Simulation summary

At the HSE06 level, the (100) surface of V3Rh7 (C2/m) (13.3 Å film) (remark: doubtful: it includes the strain energy of another functional's geometry) shows a surface energy per unit area of 2.72 J m-2.
According to GGA-PBEsol, the (110) surface of LiYS2 (I41/amd) (9.5 Å film) has a surface energy per unit area of 0.98 J m-2.